Calculated properties

amorphous SiO₂ bearing 4.1 OH groups per square nanometer, C atom (in C6H16N, which has no bond to the surface; bonded to 3 H and C; one of 3 alike) of reacted NEt3 (turned into C6H16N (with H from the slab, with no bond to the surface)), areal coverage of 0.69 per square nanometer
functional: HSE06 ΔSCF on r2SCAN+rVV10 geometries
remark: not checked against measurements; one small patch, and a learned potential made the glass; the surface is metastable, as it has a lower form; other products may be lower
core-level C 1s binding-energy shift (relative to C bonded to 3 H and C in gaseous NEt3): 0.50 eV

uncovered (0001) face of ruthenium, C atom (bonded to 3 H and O) of intact adsorbed SiMe3(OMe), areal coverage of 0.99 per square nanometer
functional: r2SCAN ΔSCF on r2SCAN+rVV10 geometries
remark: not checked against measurements
core-level C 1s binding-energy shift (relative to C bonded to 3 H and O in gaseous SiMe3(OMe), after adding the adsorbate-free surface's work function): -0.94 eV
initial-state part of the C 1s shift (relative to C bonded to 3 H and O in gaseous SiMe3(OMe), after adding the adsorbate-free surface's work function): 1.74 eV
final-state (screening) part of the C 1s shift (relative to C bonded to 3 H and O in gaseous SiMe3(OMe), after adding the adsorbate-free surface's work function): -2.68 eV

alpha-Al₂O₃, complex formed by Ge substituting for Al and C substituting for Al (Ge_Al–C_Al), charge +2, atom: C with 3 O at 1.30 Å, part of the defect
functional: PBEsol ΔSCF on r2SCAN geometries
remark: such values missed their lab check; less sure, as charge may have moved towards the hole
core-level C 1s binding-energy shift (relative to C on Al's site at charge +1): 0.33 eV